Formula & Space group & measured & Method & Remark & Theoretical E$_g$ [eV] \\
\hline
PbSe & Cm & PbSe (halite, Fm-3m): band gap = 0.26 eV (298 K) & r2SCAN+rVV10 & - & 1.18 \\
BaIr2Ge2 & I4/mmm & - & DFT-r2SCAN & - & 0.00 \\
NaCuScCl$_6$ & C2, #5 & - & DFT-HSE06 & - & 2.96 \\
TlMgUCl6 & P-31c & - & DFT-HSE06 & - & 3.09 \\
Cs2CaBr3Cl & Immm & - & r2SCAN+rVV10 & - & 5.18 \\
K$_6$BrCl$_5$ & C2/m, #12 & - & DFT-HSE06 & - & 6.28 \\
RbHTeOF$_4$ & C2/c, #15 & - & DFT-HSE06 & - & 6.60 \\
C$_{15}$H$_{13}$ClN$_4$O & P$\bar{1}$, #2 & - & DFT-HSE06 & - & 4.24 \\
SrAuCrTe$_3$ & P2$_1$/m, #11 & - & DFT-HSE06 & - & 0.24 \\
ordered MgTe$_{0.5}$S$_{0.5}$ & P3m1, #156 & - & GW (G0W0 from r2SCAN) & - & 3.33 \\
elpasolite Rb$_2$NaYF$_6$ & - & - & DFT-HSE06 & - & 8.84 \\
ZnAl$_2$Se$_3$S & P1, #1 & - & DFT-HSE06 & - & 3.44 \\
CoPd2S4 & Imma & - & DFT-HSE06 & - & 0.00 \\
TaVW$_2$S$_8$ & Pmm2, #25 & - & r2SCAN+rVV10 & - & 0.00 \\
GaCrRhO6 & P42nm & - & DFT-HSE06 & - & 0.37 \\
Y$_6$GeSe$_5$ & C2/m, #12 & - & DFT-r2SCAN & - & 0.00 \\
Ba$_3$BPS$_7$ & Pnma, #62 & - & DFT-HSE06 & - & 3.26 \\
Ba$_2$BiCl & R$\bar{3}$m, #166 & - & r2SCAN+rVV10 & - & 0.94 \\
Zr$_2$VNi$_9$ & P4/mmm, #123 & - & DFT-r2SCAN & - & 0.00 \\
Sm$_2$Rh$_3$Ge$_5$ & Ibam, #72 & - & DFT-r2SCAN & 4f levels left out & 0.00 \\
Sr$_2$AgBi & Fm$\bar{3}$m, #225 & - & DFT-HSE06 & - & 0.06 \\
Ba3V2S8 & R-3m & - & DFT-HSE06 & - & 2.12 \\
ScHf$_2$Zr$_3$ & P$\bar{6}$2m, #189 & - & DFT-r2SCAN & - & 0.00 \\
rhombohedral Rb₂NaPu₃O₁₂ & R3̄m, rhombohedral & - & r2SCAN+U & - & 1.36 \\